Simulation summary

r2SCAN with semicore states gives a Ga atom (bonded to 4 O at 1.85 to 1.91 Å) in amorphous In-Ga mixed oxide with a molar In-to-Ga ratio of 1:5 (quenched sample no. 5, free of defects) (remark: such values missed their lab check; a learned potential made the glass) a ⁷¹Ga C_Q of 20.8 MHz.

LAK on r2SCAN geometries predicts that a Ga atom (bonded to 6 O; 4.00 Å from the defect) at an O vacancy holding one H (charge -1; as H on metal; the missing O was bonded to 3 Ga; nearest metals Ga at 1.7 Å, Ga at 1.7 Å, Ga at 2.0 Å, Ga at 3.3 Å and Ga at 3.3 Å) in amorphous Ga₂O₃ (remark: such values missed their lab check; a learned potential made the glass; metals trap two of the electrons) has a ⁷¹Ga C_Q of 20.1 MHz.